MnP-type NiSi (at p = 6 GPa) was studied in PBEsol, where its density of states N(E) averaged over approximately EF ± 0.2 eV equals 0.241 states/eV per atom.